| compound | symmetry | case | theory | remark | result | expt. |
|---|---|---|---|---|---|---|
| AlO3Sc | R32, rhombohedral | - | r2SCAN | - | elastic constant C33 339.4 GPa; elastic constant C44 108.0 GPa; Poisson's ratio (Hill average) 0.281; longitudinal speed of sound in a polycrystal 9.645 km/s; transverse speed of sound in a polycrystal 5.323 km/s; elastic Debye temperature 818.0 K | AlO3Sc (perovskite, Pnma): longitudinal speed of sound = 10.08 km/s (isotropic aggregate value), transverse speed of sound = 5.72 km/s (isotropic aggregate value) |
| InGa3O6 | Cm | +1.5% biaxial strain in the (001) plane | HSE06@PBE | - | calculated band gap 3.07 eV | (In0.25Ga0.75)2O3 (alloy): band gap = 4.55 eV (PLD film) |
| HfZr2Ga | Fm-3m | - | WC | - | density of states within about 0.2 eV of the Fermi level 1.294 states/eV per atom; mean Fermi velocity 2.622 10⁵ m/s | - |
| AsLi2NPb | P4/mmm, tetragonal | - | PBE | - | elastic constant C33 120.7 GPa; elastic constant C44 18.87 GPa | - |
| Li2O8P2V | Cc, monoclinic | - | PBE+U | - | largest spin moment on one atom 1.040 μB | - |
| β-LiAl | Fd-3m | +2% biaxial strain in the (111) plane | PBEsol | without LO-TO splitting | top optical phonon 377 cm-1 | - |
| O5Ta2 | Cmmm, orthorhombic | -1.5% (001) biaxial strain | HSE06@PBE | - | calculated band gap 3.96 eV | unstrained O5Ta2 (phase not stated): band gap = 3.9 eV |
| HfSe2 | P21/c, monoclinic | -2% (100) biaxial strain | r2SCAN | - | volume 22.7 Å³/atom | - |
| CN3Nb4 | P-3m1, trigonal | -2.4% biaxial strain in (11-20), no Poisson relaxation | LDA | - | density of states within about 0.2 eV of the Fermi level 0.287 states/eV per atom | - |
| ordered GaP0.4As0.6 | Cm, monoclinic | - | PBEsol | - | hole mass (harmonic mean over directions) 0.128 m_e | - |
| NaBiS2 | I41/amd | +2% biaxial strain in the (001) plane | PBEsol | - | hole mass (harmonic mean over directions) 0.170 m_e; energy relative to the unstrained cell 8.660 meV/atom; mean in-plane stress, positive in tension 2.874 GPa | - |
| F5KNiRb | Cmcm, orthorhombic | - | PBE+U | - | lattice constant a 5.910 Å; lattice constant b 14.38 Å; lattice constant c 6.594 Å | - |
| Ag | Fm-3m, cubic | uniaxial [110] strain of +3%, laterally clamped | MACE-MPA-0 (machine-learned potential) | - | energy relative to the unstrained cell 5.622 meV/atom; uniaxial stress, positive in tension 3.114 GPa | - |
| Sc2GaAl3N6 | P3m1 | - | rSCAN | - | mean electron mass 0.52 m_e | - |
| Sn6GeC9 | R3m | - | RPBE | - | density of states within about 0.4 eV of the Fermi level 0.187 states/eV per atom | - |
| AsB2P | P-4m2, tetragonal | - | LDA | - | calculated smallest direct gap 1.317 eV | - |